Within HSE06 hybrid DFT, the Ga_Sb-Ga_Sb complex in zincblende GaSb in F4̄3m (ground-state structure at each charge state q) (remark: the pair may not be bound; not checked against measurements) is found to have a transition level above the valence band top at +1% strain under uniaxial stress along [110] in the most favourable orientation (-2/-3) of 0.639 eV.